At the r2SCAN meta-GGA level, a Si dangling bond (backed by three Si, a centre of the Pb family) near the interface of SiO2 on Si(001) (model 3) (0.9 Å into the Si from interface 1) (remark: one site in one model; one charge is only metastable; the same calculation in HSE06 failed its lab check) shows an energy of the +1/0 charge transition level above the valence-band maximum of silicon of -0.15 eV.
At the TASK level, a Si dangling bond (backed by two Si and one O) with As in place of the Si near the interface of HfO2/SiO2 on Si(001) (0.6 Å into the Si from interface 1, the upper (001) face of Si against SiO2) (remark: one site in one model; a metastable level in HSE06; the same calculation in HSE06 missed its lab check) shows an energy of the 0/-1 charge transition level above the valence-band maximum of silicon of 0.87 eV and an energy of the -1/-2 charge transition level above the valence-band maximum of silicon of 0.98 eV.
According to HISS, a Si dangling bond (backed by three Si, a model of the Pb1 centre) with N in place of the Si near the interface of Si4O5N2 layer on Si(001) (1.1 Å from interface 2 on the Si side) (remark: one site in one model; one charge is only metastable; the same calculation in HSE06 missed its lab check) has an energy of the +1/0 charge transition level above the valence-band maximum of silicon of -1.28 eV.